Computed values

Compound  Space group  Functional  Result
Er3FeSi3  C2/m  r2SCAN  product of resistivity and electron mean free path along the least favourable axis 69.6 ×10⁻¹⁶ Ω m²
LiMg2In3  #65  r2SCAN  product of resistivity and electron mean free path along the least favourable axis 11.7 ×10⁻¹⁶ Ω m²
Nb5S8  #12  r2SCAN+rVV10  product of resistivity and electron mean free path along the least favourable axis 113 ×10⁻¹⁶ Ω m²
La4Cu5Sb8  P4mm  r2SCAN  product of resistivity and electron mean free path along the least favourable axis 910 ×10⁻¹⁶ Ω m²
MgCo4Zn8  #139  r2SCAN  product of resistivity and electron mean free path along the least favourable axis 23.1 ×10⁻¹⁶ Ω m²; transport spin polarisation 67 %
Hf4PdAu  #123  r2SCAN  product of resistivity and electron mean free path along the least favourable axis 24.0 ×10⁻¹⁶ Ω m²
PuRh2Au  #123  r2SCAN  product of resistivity and electron mean free path along the least favourable axis 14.9 ×10⁻¹⁶ Ω m²; transport spin polarisation -5 %
YbNiC2  #38  r2SCAN  product of resistivity and electron mean free path along the least favourable axis 39.2 ×10⁻¹⁶ Ω m²; transport spin polarisation 32 %
Sr2Au5Ga4  #69  r2SCAN  product of resistivity and electron mean free path along the least favourable axis 24.6 ×10⁻¹⁶ Ω m²
SrMgIn  #12  r2SCAN  product of resistivity and electron mean free path along the least favourable axis 34.0 ×10⁻¹⁶ Ω m²
LaNi2Zn9  #141  r2SCAN  product of resistivity and electron mean free path along the least favourable axis 18.7 ×10⁻¹⁶ Ω m²
La3Pt4Ge6  #11  r2SCAN  product of resistivity and electron mean free path along the least favourable axis 48.8 ×10⁻¹⁶ Ω m²